Calculated properties

[a learned potential, quasi-harmonic to first order, on a structure that the potential relaxed and DFT didn't] cobalt monoboride [Pnma, orthorhombic]: αc (300 K, MLIP) = 9.6 ppm/°C
[a learned potential, quasi-harmonic to first order, on a structure that the potential relaxed and DFT didn't] HfTa3C4 [Pm-3m]: αc (300 K, MLIP) = 5.5 ppm/°C